First-principles data

According to r2SCAN, IrPdCuGa (F-43m, #216) has a formation energy per atom of -0.3 eV atom⁻¹. According to LDA, stannite Ag2CdSnS4 has a formation energy per atom of -0.4 eV atom⁻¹. In the lab, Ag2CdSnS4 (phase not stated) shows a formation enthalpy of -383.3 kJ/mol (298 K). According to HSE06, La2Ag2O5 (C2/m, #12) has a formation energy per atom of -1.9 eV atom⁻¹. At the r2SCAN level, CaAu2Si (R-3m, #166) shows a formation energy per atom of -0.5 eV atom⁻¹. According to r²SCAN+D3(BJ)-ATM, BeZnS2 (Cm) (remark: doubtful: it includes the strain energy of another functional's geometry) has a formation energy per atom of -1.1 eV atom⁻¹. At the r2SCAN level, GdSH (P63/mmc, #194) shows a formation energy per atom of -1.8 eV atom⁻¹. According to PBEsol, Fe3CoSn8 (P422) (remark: doubtful) has a formation energy per atom of -0.1 eV atom⁻¹. According to TPSS, InBr2I (P63/mmc, #194) (remark: doubtful: it includes the strain energy of another functional's geometry) has a formation energy per atom of -0.4 eV atom⁻¹. According to SevenNet-l3i5 (machine-learned potential), SrCaRhGa (R3m) has a formation energy per atom of -0.6 eV atom⁻¹. According to r²SCAN+rVV10, RbTlHgS2 (P2/c) has a formation energy per atom of -0.7 eV atom⁻¹. According to SevenNet-l3i5 (machine-learned potential), InGa2AsNSb (P1, #1) has a formation energy per atom of 0.0 eV atom⁻¹. At the PET-OMat-S (machine-learned potential) level, Pd2LiCd5 (Cmmm, #65) shows a formation energy per atom of -0.3 eV atom⁻¹. At the BLYP+SOC level, CuCd2InS4 (I-42m, #121) (remark: doubtful: it includes the strain energy of another functional's geometry) shows a formation energy per atom of -0.6 eV atom⁻¹. According to r²SCAN+SOC, Sn4SiGe5 (R3m, #160) has a formation energy per atom of 0.1 eV atom⁻¹. At the r2SCAN level, BaLa2SnO6 (R3, #146) shows a formation energy per atom of -2.9 eV atom⁻¹. According to PBEsol, AgCu2InS4 (I-42m, #121) has a formation energy per atom of -0.3 eV atom⁻¹. At the PBEsol level, Sc6Ni2RuIr3 (C2/m, #12) (remark: doubtful: it relaxed to a cell whose proportions differ from the given one's by over 8%) shows a formation energy per atom of -0.8 eV atom⁻¹. According to WC, Li2PbGeSe2S2 (Fmm2) has a formation energy per atom of -0.8 eV atom⁻¹. According to r2SCAN, Li4BaBi2 (R-3m, #166) has a formation energy per atom of -0.8 eV atom⁻¹. According to r2SCAN, BaCu2S2 (P-3m1, #164) has a formation energy per atom of -1.1 eV atom⁻¹. At the HSE06 level, Sn3Zn3Te5Se (Cm, #8) (remark: doubtful: it includes the strain energy of another functional's geometry) shows a formation energy per atom of -0.4 eV atom⁻¹. At the MACE-MPA-0 (machine-learned potential) level, WRh3 (P63/mmc) shows a formation energy per atom of -0.3 eV atom⁻¹. According to RPA@r²SCAN, Ru3PdAl4 (Im-3m, #229) has a formation energy per atom of -0.8 eV atom⁻¹. According to LDA, VHfWC3 (P-3m1, #164) (remark: doubtful: it includes the strain energy of another functional's geometry) has a formation energy per atom of -0.5 eV atom⁻¹.